{"formula": "gaseous Et2S⁺", "case": "doublet, cation of: diethyl sulfide", "xc": "ωB97X-D3(BJ)", "Hirshfeld (stockholder) charge of each CH3 group [e]": 0.13, "Hirshfeld (stockholder) charge of each CH2 group [e]": 0.15, "stockholder (Hirshfeld) charge on S [e]": 0.44, "spin population on each CH3 group (Hirshfeld)": 0.00, "spin population on each CH2 group (Hirshfeld)": 0.10, "Hirshfeld spin density on S": 0.80}
{"formula": "gaseous NEt2⁻", "case": "singlet, anion of: diethylaminyl radical", "xc": "ωB97X-D3(BJ)", "Hirshfeld (stockholder) charge of each CH3 group [e]": -0.12, "Hirshfeld (stockholder) charge of each CH2 group [e]": -0.15, "stockholder (Hirshfeld) charge on N [e]": -0.46}
{"formula": "gaseous C2H6⁺", "case": "doublet, cation of: ethane", "xc": "ωB97X-D3(BJ)", "Hirshfeld (stockholder) charge of each CH3 group [e]": 0.50, "spin population on each CH3 group (Hirshfeld)": 0.50}